YCoNi3B (C222); GGA-PBEsol; mean distance from Co to its 2 nearest neighbours 2.003 Å